DFT results

Calculations on the initial uptake of tetrakis(dimethylamido)molybdenum with no inhibitor on bare Mo(110) versus amorphous Ta2O5 with 4.7 OH per nm² (precursor at 10 Pa) with transition-state theory on rev-vdW-DF2//r2SCAN+rVV10 (no better than guessing on published processes) (remark: this method missed its lab check on sticking probabilities; first steps on ideal surfaces, not a film's selectivity; one patch of a glass that a learned potential made; the limits are for a further step that takes 1 s or no time; the slab has a lower form; this approach missed its lab check on selectivity; uptake on Mo(110) may be too high) yield a lower bound on the orders of magnitude by which uptake is faster on Mo(110) than on Ta2O5 at 150 °C of 0.0, a lower bound on the orders of magnitude by which uptake is faster on Mo(110) than on Ta2O5 at 250 °C of 0.0, a lower bound on the orders of magnitude by which uptake is faster on Mo(110) than on Ta2O5 at 350 °C of 0.0, an upper bound on log10 of the uptake-rate ratio, Mo(110) to Ta2O5, at 150 °C of 2.6, an upper bound on log10 of the uptake-rate ratio, Mo(110) to Ta2O5, at 250 °C of 3.1 and an upper bound on log10 of the uptake-rate ratio, Mo(110) to Ta2O5, at 350 °C of 3.5.